r²SCAN predicts that Sr3PtIn [C2/m] has an elastic constant (C44) of 18.3 GPa, an elastic constant (C55) of 12.8 GPa, an elastic constant (C66) of 15.1 GPa, an elastic constant (C15) of -3.1 GPa, an elastic constant (C25) of 0.8 GPa and an elastic constant (C35) of 2.6 GPa.

r2SCAN+U gives Co6Ba4F19 [C2] an elastic constant (C46) of -0.5 GPa.

r2SCAN+U gives FeMnBiSrO6 [R3] an elastic constant (C15) of -9.8 GPa.

r²SCAN predicts that GaSc2Si [Amm2] has an elastic constant (C11) of 191 GPa, an elastic constant (C12) of 63.5 GPa, an elastic constant (C13) of 34.4 GPa, an elastic constant (C22) of 158 GPa, an elastic constant (C23) of 47.6 GPa and an elastic constant (C33) of 216 GPa.

r²SCAN gives Na2In2B2P4O18H2 [P21/c] an elastic constant (C44) of 39.9 GPa, an elastic constant (C55) of 35.1 GPa, an elastic constant (C66) of 31.6 GPa, an elastic constant (C15) of 0.8 GPa, an elastic constant (C25) of -1.4 GPa and an elastic constant (C35) of -9.4 GPa.

r²SCAN predicts that Au2AgPdLa4 [R-3m] has an elastic constant (C11) of 86.9 GPa, an elastic constant (C12) of 62.0 GPa, an elastic constant (C13) of 54.7 GPa, an elastic constant (C33) of 91.9 GPa, an elastic constant (C44) of 16.4 GPa and an elastic constant (C14) of 2.3 GPa.

r²SCAN predicts that MnZrSi [Pnma] has an elastic constant (C44) of 113 GPa, an elastic constant (C55) of 103 GPa and an elastic constant (C66) of 124 GPa.

r²SCAN gives CaRuPtSi2 [I-4m2] an elastic constant (C11) of 271 GPa, an elastic constant (C12) of 109 GPa, an elastic constant (C13) of 72.9 GPa, an elastic constant (C33) of 212 GPa, an elastic constant (C44) of 81.0 GPa and an elastic constant (C66) of 129 GPa.

r²SCAN predicts that Ti5Ge2Si2 [Cmce] (remark: elastically unstable) has an elastic constant (C11) of 270 GPa, an elastic constant (C12) of 75.4 GPa, an elastic constant (C13) of 78.7 GPa, an elastic constant (C22) of 268 GPa, an elastic constant (C23) of 64.1 GPa and an elastic constant (C33) of 265 GPa.

r²SCAN gives Al3Nb5B [P63/mcm] an elastic constant (C11) of 331 GPa, an elastic constant (C12) of 87.7 GPa, an elastic constant (C13) of 102 GPa, an elastic constant (C33) of 295 GPa and an elastic constant (C44) of 121 GPa.

r2SCAN+U predicts that Ta2MnZn2O8 [C2/c] has an elastic constant (C46) of -0.4 GPa.

r²SCAN gives Ti2Sm2O5S2 [I4/mmm] an elastic constant (C11) of 262 GPa, an elastic constant (C12) of 92.5 GPa, an elastic constant (C13) of 99.3 GPa, an elastic constant (C33) of 176 GPa, an elastic constant (C44) of 49.0 GPa and an elastic constant (C66) of 116 GPa.

r²SCAN gives Re2Tm5O12 [C2/m] an elastic constant (C44) of 66.4 GPa, an elastic constant (C55) of 91.0 GPa, an elastic constant (C66) of 65.7 GPa, an elastic constant (C15) of -0.4 GPa, an elastic constant (C25) of 4.9 GPa and an elastic constant (C35) of -12.0 GPa.

r²SCAN predicts that Ga3Pt2MgCa2 [Cm] has an elastic constant (C46) of 5.5 GPa.

r²SCAN predicts that PtHf2Si2 [P4/mbm] has an elastic constant (C11) of 308 GPa, an elastic constant (C12) of 127 GPa, an elastic constant (C13) of 138 GPa, an elastic constant (C33) of 250 GPa, an elastic constant (C44) of 123 GPa and an elastic constant (C66) of 103 GPa.

r²SCAN predicts that dibismuth trisulfate [C2/c] has an elastic constant (C44) of 25.7 GPa, an elastic constant (C55) of 32.5 GPa, an elastic constant (C66) of 18.2 GPa, an elastic constant (C15) of -0.8 GPa, an elastic constant (C25) of 4.9 GPa and an elastic constant (C35) of 3.0 GPa.

r²SCAN gives Co2Zr2Ge2C [C2/m] an elastic constant (C11) of 288 GPa, an elastic constant (C12) of 105 GPa, an elastic constant (C13) of 72.5 GPa, an elastic constant (C22) of 285 GPa, an elastic constant (C23) of 158 GPa and an elastic constant (C33) of 269 GPa.

r²SCAN gives FeCoPd4 [C2/m] an elastic constant (C11) of 289 GPa, an elastic constant (C12) of 151 GPa, an elastic constant (C13) of 111 GPa, an elastic constant (C22) of 247 GPa, an elastic constant (C23) of 128 GPa and an elastic constant (C33) of 312 GPa.

r2SCAN+rVV10 gives K3Ag3Ta2Se8 [C2/c] an elastic constant (C44) of 7.2 GPa, an elastic constant (C55) of 4.8 GPa, an elastic constant (C66) of 4.9 GPa, an elastic constant (C15) of -1.9 GPa, an elastic constant (C25) of -2.7 GPa and an elastic constant (C35) of 0.1 GPa.

r2SCAN+rVV10 predicts that C4H9B5La2O15 [Cc] has an elastic constant (C44) of 25.2 GPa, an elastic constant (C55) of 44.9 GPa, an elastic constant (C66) of 18.2 GPa, an elastic constant (C15) of 1.6 GPa, an elastic constant (C25) of 6.7 GPa and an elastic constant (C35) of -5.0 GPa.

r2SCAN+rVV10 predicts that C22H28MnN4O6 [P-1] has an elastic constant (C44) of 7.6 GPa, an elastic constant (C55) of 15.6 GPa, an elastic constant (C66) of 5.6 GPa, an elastic constant (C14) of -1.3 GPa, an elastic constant (C15) of 6.7 GPa and an elastic constant (C16) of 3.0 GPa.

r²SCAN predicts that Co5Pd [C2/m] has an elastic constant (C46) of 1.9 GPa.

r2SCAN+rVV10 gives HgMg3Se4 [Pmn21] an elastic constant (C11) of 72.6 GPa, an elastic constant (C12) of 42.9 GPa, an elastic constant (C13) of 36.5 GPa, an elastic constant (C22) of 72.4 GPa, an elastic constant (C23) of 36.5 GPa and an elastic constant (C33) of 81.7 GPa.

r2SCAN+U predicts that TaMnO4 [C2/m] has an elastic constant (C46) of 2.9 GPa.